First-principles data

We ran DFT-r2SCAN on NiAs-type SnCu (+4.5% [0001]/[11-20] shear strain) and found that its lowest optical phonon at the zone centre (negative if imaginary) is 95.59 cm⁻¹.